We ran MACE-MPA-0 (machine-learned potential) on NiCu5Sn2 in Amm2 and found that its G_H is 39.69 GPa, its E_Hill is 106.7 GPa, its ν_VRH is 0.344, its polycrystalline longitudinal sound velocity is 4.311 km/s, its transverse acoustic velocity v_T in polycrystalline form is 2.102 km/s and its θ_D from the mean sound velocity is 290.4 K. We ran PET-OMAD-S+D3(BJ) (machine-learned potential) on ZnBeGe2P2As2 in P1, no. 1 and found that its G_H is 47.12 GPa, its E_Hill is 118.4 GPa, its max. Γ phonon freq. (computed cell) is 600.4 cm⁻¹, its E_mix (ref. BeGePAs and ZnGePAs, both Cc) is 6.364 meV atom⁻¹, its ν_VRH is 0.257 and its polycrystalline longitudinal sound velocity is 5.530 km/s. When In2La3 in Immm, no. 71 is calculated with PET-OMat-S (machine-learned potential), the G_H is 17.10 GPa, the E_Hill is 44.57 GPa, the ν_VRH is 0.303, the polycrystalline longitudinal sound velocity is 3.032 km/s, the transverse acoustic velocity v_T in polycrystalline form is 1.612 km/s and the θ_D from the mean sound velocity is 167.8 K. When Ti3Ta2NbFe3Ru3 in Cmm2 is calculated with PET-OMat-S (machine-learned potential), the G_H is 76.48 GPa, the E_Hill is 203.1 GPa, the ν_VRH is 0.328, the polycrystalline longitudinal sound velocity is 5.429 km/s, the transverse acoustic velocity v_T in polycrystalline form is 2.746 km/s and the θ_D from the mean sound velocity is 375.1 K.